Formula & Space group & System & Method & Remark & Bulk modulus B [GPa] & measured \\
\hline
V2La2O7 & Fd-3m, cubic & - & PET-OMat-S (machine-learned potential) & - & 168 & - \\
BiLiCe & F-43m, cubic & - & PET-OMat-S (machine-learned potential) & - & 47 & - \\
WTeO6 & P4mm & - & MACE-MPA-0 (machine-learned potential) & - & 174 & - \\
AlY3O6 & R3, rhombohedral & - & SevenNet-l3i5+D3(BJ) (machine-learned potential) & - & 145 & - \\
WCsN2F & P4/mmm, tetragonal & - & PET-MAD-S 1.6 (machine-learned potential) & - & 143 & - \\
LaB6 (lanthanum hexaboride) & Pm-3m, cubic & lattice parameters set to CaB6 values & GGA-PBEsol & - & 183 & unstrained LaB6 (Pm-3m): bulk modulus 163.2 GPa (single crystal, 300 K, from measured elastic constants, sound velocity) \\
cubic perovskite lead titanate & - & - & PET-MAD-S 1.6+D3(BJ) (machine-learned potential) & - & 180 & PbTiO3 (P4mm): bulk modulus 81.56 GPa \\
Al4PbMgO8 & F-43m, cubic & - & GGA-PBEsol & - & 171 & - \\
MoSeTe & P-6m2 & - & SevenNet-0+D3(BJ) (machine-learned potential) & - & 63 & - \\
fluorite-type Ga2Pt & Fm-3m, cubic & - & GGA-PBEsol & - & 133 & - \\
ordered Ga0.8Al0.2P & I-4, tetragonal & - & MACE-MPA-0 (machine-learned potential) & - & 83 & - \\
rock-salt SnTe & Fm-3m & - & r²SCAN & - & 45 & bulk modulus 43.5 GPa (cubic, 300 K) \\
AlGaIn3Sb5 & Cm, monoclinic & - & PET-OMat-S+D3(BJ) (machine-learned potential) & - & 45 & - \\
ordered In0.5Sc0.5N & C2/m, monoclinic & - & PET-OMAD-S (machine-learned potential) & - & 181 & - \\
LuSc2LaO6 & R3, rhombohedral & - & GGA-PBEsol & - & 151 & - \\
Si2CN & R-3m, rhombohedral & - & PET-MAD-S 1.6 (machine-learned potential) & - & 225 & - \\
cubic perovskite SrNbO3 & Pm-3m & on the lattice of BaNbO3 & GGA-PBEsol & - & 154 & - \\
Cu2PtCo & Pmmm, orthorhombic & - & SevenNet-0 (machine-learned potential) & doubtful: it relaxed to a cell whose proportions differ from the given one's by over 8% & 180 & - \\
pyrite-type zinc diselenide & - & - & PET-MAD-S 1.6 (machine-learned potential) & - & 63 & - \\
β-molybdenum disilicide & P6_222, hexagonal & - & CHGNet 0.3.0 (machine-learned potential) & - & 177 & MoSi2 (tetragonal, I4/mmm): bulk modulus 188.7 GPa (298 K, about 95% dense, 5.966 g/cc) \\
Cd2Sn2Se3Te & P4/mmm, tetragonal & - & PET-OMAD-S (machine-learned potential) & - & 54 & - \\
ordered Cd0.5Hg0.5Se & P-4m2, tetragonal & - & Stillinger-Weber (force field) & - & 53 & - \\
Pb4C3Ge & P-4m2 & - & r²SCAN & - & 70 & - \\
AlGaInN3 & P3m1, trigonal & - & GGA-PBEsol & - & 169 & - \\